PBEsol on rescaled r2SCAN geometries predicts that a free-standing 0.8 nm diameter [110] nanowire of Pt2Si [I4/mmm] (18 atoms per repeat, as Pt12Si6, 300 K, current along the wire) (remark: not checked against measurements) has a ballistic conductance of 1.57 G₀, a conductance per unit cross-section in the ballistic limit of 0.246 ×10¹⁵ S/m², a ballistic conductance per unit area relative to bulk of 0.454 and an electrical conductivity normalized to the bulk value for the same constant relaxation time of 0.120.
DFT-r2SCAN predicts that an O atom (bonded to 4 In; 3.40 Å from the defect) at interstitial H (charge +1; as a hydroxyl; nearest metals In at 2.5 Å, In at 2.6 Å, In at 2.6 Å, In at 3.0 Å and In at 3.4 Å) in In<sub>2</sub>O<sub>3</sub> in the amorphous phase (remark: such values missed their lab check; a learned potential made the glass) has a ¹⁷O quadrupolar coupling constant C_Q of 5.46 MHz and an electric-field-gradient (EFG) asymmetry η of 0.44.
PBEsol ΔSCF on HSE06 geometries gives a Ga atom (bonded to 3 N at 1.95 to 2.00 Å; 1.9 Å from the defect's centre; 3.5 Å into the GaN from the interface at the Ga face (0001) of GaN) at an N vacancy (charge 0; spin moment 1 μB; 4.2 Å into the GaN from the interface at the Ga face (0001) of GaN) in a stack of epitaxial Al<sub>0.25</sub>Ga<sub>0.75</sub>N on GaN(0001) with no misfit strain relaxation (remark: atoms' shifts narrowly missed their lab check; one small model of the interface; the alloy is an ordered stand-in) a Ga 2p ΔBE (initial-state part, ref. mean BE inside GaN without the defect) of 0.36 eV and a Ga 2p core-level shift due to final-state screening, measured from the interior average of the GaN with the defect absent of -0.56 eV.
RPBE//r2SCAN+rVV10 gives the reaction O-La(iPrCp)2* + O3 → O-La(iPrCp)(iPrCpO3)* (oxidant's insertion; following O-H* + La(iPrCp)3 → O-La(iPrCp)2* + iPrCpH; the grafted La is bonded to two O and two OH of the surface) on α-cristobalite SiO2(101) with 4.9 single silanols per nm² (1.63 nm² cell) (remark: not checked against measurements; an electron probably moves on adsorption; the reference surface relaxed to a lower form; the surface has already gained unpaired spins) an adsorption energy prior to reaction, negative for binding of -0.32 eV.